Simulation summary

We ran PBEsol ΔSCF on r2SCAN+rVV10 geometries on a C atom (in C12H29HfN3; bonded to H, N and C) of the adsorbed product of the step O-Hf(NEt2)3* + H → O-Hf(NEt2)2(NEtCHMe)* + H2 (earlier: Hf(NEt2)4 binds at O-H and loses NEt2 as HNEt2) on α-cristobalite SiO₂(101) with 4.9 Q³ silanols/nm² (surface concentration Γ = 0.61 nm⁻²) (remark: not checked against measurements; the product may have lower forms; about the mean of a spin-split line) and found that its core-level C 1s binding-energy shift (relative to C bonded to 2 H, N and C in gaseous Hf(NEt2)4) is -0.66 eV.